r²SCAN run on a-InGaZnO (In:Ga:Zn = 3:2:1), In atom (bonded to 6 O; 3.51 Å from the defect) at an O vacancy holding two H (charge +2; as one H on metal and a hydroxyl; the missing O was bonded to 2 In and 2 Ga; nearest metals Ga at 1.7 Å, In at 2.3 Å, In at 2.4 Å, Ga at 2.6 Å and In at 3.5 Å) (remark: such values missed their lab check, which had only other elements; a learned potential made the glass) finished: ¹¹⁵In C_Q = 159 MHz, quadrupolar asymmetry parameter ηQ = 0.53
HSE06 on r2SCAN geometries run on a-InGaZnO (In:Ga:Zn = 10:1:1), In atom (bonded to 6 O and 1 H; to 6 O without the defect; 1.96 Å from the defect) at interstitial H (charge -1; as H on metal; nearest metals In at 1.7 Å, In at 2.0 Å, In at 3.1 Å, In at 3.5 Å and Ga at 3.7 Å) (remark: such values missed their lab check, which had only other elements; a learned potential made the glass; usually not the lowest form at this charge) finished: ¹¹⁵In C_Q = 148 MHz
HSE06 on r2SCAN geometries run on amorphous In-Ga oxide (In:Ga = 2:1), In atom (bonded to 6 O at 2.05 to 2.54 Å), defect-free, quenched sample 3 (remark: such values missed their lab check, which had only other elements; a learned potential made the glass) finished: ¹¹⁵In C_Q = -248 MHz
HSE06 on r2SCAN geometries run on non-crystalline In-Zn oxide of metal composition In:Zn = 5:1, In atom (bonded to 5 O; 3.76 Å from the defect) at interstitial H (charge -1; as a hydroxyl; nearest metals Zn at 2.5 Å, In at 2.6 Å, In at 2.6 Å, In at 2.7 Å and In at 3.1 Å) (remark: such values missed their lab check, which had only other elements; a learned potential made the glass; it may ionize in a larger cell; metals trap two of the electrons, and in HSE06 such forms are almost never as stable as charge +1; includes a lasting rearrangement of the glass) finished: ¹¹⁵In C_Q = 230 MHz
r²SCAN run on non-crystalline In-Ga oxide of metal composition In:Ga = 1:2, In atom (bonded to 5 O; 3.43 Å from the defect) at interstitial H (charge -1; as a hydroxyl; nearest metals Ga at 2.4 Å, Ga at 2.4 Å, Ga at 2.5 Å, In at 2.6 Å and Ga at 3.1 Å) (remark: such values missed their lab check, which had only other elements; a learned potential made the glass; metals trap two of the electrons, and in HSE06 such forms are almost never as stable as charge +1; includes a lasting rearrangement of the glass) finished: ¹¹⁵In C_Q = -217 MHz, quadrupolar asymmetry parameter ηQ = 0.80
LAK on r2SCAN geometries run on non-crystalline In-Ga oxide of metal composition In:Ga = 1:1, In atom (bonded to 5 O; 3.06 Å from the defect) at an O vacancy holding two H (charge +2; as one H on metal and a hydroxyl; the missing O was bonded to 3 In and 1 Ga; nearest metals In at 2.0 Å, In at 2.2 Å, Ga at 2.4 Å, In at 2.8 Å and In at 3.8 Å) (remark: such values missed their lab check, which had only other elements; a learned potential made the glass) finished: ¹¹⁵In C_Q = 169 MHz
LAK on r2SCAN geometries run on a-InGaZnO (In:Ga:Zn = 1:1:4), In atom (bonded to 6 O; 3.70 Å from the defect) at an O vacancy holding one H (charge +1; as H on metal; the missing O was bonded to 1 In and 3 Zn; nearest metals Zn at 1.8 Å, Zn at 1.8 Å, Zn at 2.0 Å, In at 2.4 Å and Ga at 3.6 Å) (remark: such values missed their lab check, which had only other elements; a learned potential made the glass) finished: ¹¹⁵In C_Q = 224 MHz
HSE06 on r2SCAN geometries run on non-crystalline In2O3, In atom (bonded to 6 O; 3.35 Å from the defect) at an O vacancy holding two H (charge 0; as two H on metals; the missing O was bonded to 3 In; nearest metals In at 2.2 Å, In at 2.3 Å, In at 2.4 Å, In at 3.2 Å and In at 3.2 Å) (remark: such values missed their lab check, which had only other elements; a learned potential made the glass) finished: ¹¹⁵In C_Q = -150 MHz
LAK on r2SCAN geometries run on a-InGaZnO (In:Ga:Zn = 2:3:1), In atom (bonded to 4 O; to 5 O without the defect; 2.81 Å from the defect) at an O vacancy holding one H (charge +1; as H on metal; the missing O was bonded to 2 In and 2 Ga; nearest metals Ga at 1.9 Å, Ga at 2.4 Å, In at 2.4 Å, In at 2.8 Å and In at 3.4 Å) (remark: such values missed their lab check, which had only other elements; a learned potential made the glass) finished: ¹¹⁵In C_Q = 536 MHz
HSE06 on r2SCAN geometries run on a-InGaZnO (In:Ga:Zn = 4:1:1), In atom (bonded to 4 O; to 6 O without the defect; 2.55 Å from the defect) at an O vacancy with one H 4.1 Å away (charge -1; as H on metal; the missing O was bonded to 3 In and 1 Ga; the metals nearest to the vacant site are In at 1.6 Å, In at 1.7 Å, In at 2.5 Å, In at 3.3 Å and In at 3.4 Å) (remark: such values missed their lab check, which had only other elements; a learned potential made the glass; it may ionize in a larger cell; metals trap two of the electrons, and in HSE06 such forms are almost never as stable as charge +1) finished: ¹¹⁵In C_Q = 232 MHz
HSE06 on r2SCAN geometries run on a-InGaZnO (In:Ga:Zn = 1:2:1), In atom (bonded to 6 O at 2.08 to 2.49 Å), pristine, quenched model 7 (remark: such values missed their lab check, which had only other elements; a learned potential made the glass; the sign means little, as η is near 1) finished: ¹¹⁵In C_Q = 326 MHz
LAK on r2SCAN geometries run on a-InGaZnO (In:Ga:Zn = 2:1:3), In atom (bonded to 6 O; 2.81 Å from the defect) at interstitial H (charge +1; as a hydroxyl; nearest metals Zn at 2.6 Å, Ga at 2.8 Å, In at 2.8 Å, In at 2.8 Å and Ga at 2.9 Å) (remark: such values missed their lab check, which had only other elements; a learned potential made the glass; includes a lasting rearrangement of the glass) finished: ¹¹⁵In C_Q = 164 MHz